Simulation summary

[r2SCAN meta-GGA] TaMo (Cmmm): magnetic moment = 0.00 μ_B/atom
[r2SCAN meta-GGA] CaYNi (Cmcm): magnetic moment = 0.00 μ_B/atom